DFT results

ordered PdAu₆Al₀.₅In₀.₅ [#65] / DFT-r2SCAN (remark: doubtful: it includes the strain energy of another functional's geometry) / mixing energy relative to PdAu₆In and PdAu₆Al in the I4/mmm structure 5.013 meV/atom